DFT results

1. AlTi₄C₂S (P6̄m2), neutral V_{Al}, simulation box of 32 atoms: r2SCAN average DOS within approximately ±0.4 eV of the Fermi level 0.418 states/eV per atom
2. ordered In₀.₅Ga₀.₅F₃ (R3̄), (112̄0)-oriented surface, 12.9 Å slab: LDA theoretical band gap Eg 3.1 eV
3. CuNi (C2/m), (001)-oriented surface, 11.5 Å slab: PBEsol specific surface energy 2.4 J/m2
4. MgPd2Ga (Fm-3m): PBEsol theoretical band gap Eg 0.0 eV